Simulation summary

| formula | system | functional | remark | lower-bound estimate of the decadic logarithm of the uptake-rate ratio of TiN(100) to SiO2 at 250 °C | lower-bound estimate of the decadic logarithm of the uptake-rate ratio of TiN(100) to SiO2 at 350 °C | log10 of the TiN(100)/SiO2 uptake rate ratio, upper limit, at 250 °C | log10 of the TiN(100)/SiO2 uptake rate ratio, upper limit, at 350 °C |
|---|---|---|---|---|---|---|---|
| bare TiN(100) versus amorphous SiO2 with 4.1 OH per nm² | initial uptake of bis(tert-butylimido)bis(dimethylamido)molybdenum after the inhibitor 3-hexyne (100 Pa; a full layer wherever it stays), precursor at 10 Pa | transition-state theory on r2SCAN+rVV10 (no better than guessing on published processes) | this method missed its lab check on sticking probabilities; first steps on ideal surfaces, not a film's selectivity; one patch of a glass that a learned potential made; the limits are for a further step that takes 1 s or no time; the slab has a lower form; this approach missed its lab check on selectivity; uptake on SiO2 may be too high; uptake on TiN(100) is rough | -26.3 | -25.7 | -25.3 | -23.0 |